DFT results

When Nb2Cr2C3 (C2/m) is calculated with anisotropic Eliashberg theory in PBEsol, the T_c obtained by solving the anisotropic Eliashberg equations is 1.0 K.